Simulation summary

compound  symmetry  case  functional  remark  result
SiC  F-43m, #216  interstitial Li atom at a coherent twin interface on the (111) plane, rotation twin, q = +1  DFT (r2SCAN)  not checked against measurements  minimum segregation energy over sites in the planar fault, for the side of the polar fault on which the defect has the lower energy, negative if bound to the fault 0.119 eV; minimum segregation energy over sites near the planar fault, for the side of the polar fault on which the defect has the lower energy, negative if bound to the fault 0.008 eV
Ru  P6<sub>3</sub>/mmc, #194  interstitial N atom at a coherent twin interface on the (10-11) plane  RPBE on r2SCAN geometries  not checked against measurements  E<sub>seg</sub> at the most favorable fault site, negative for attraction to the fault -0.598 eV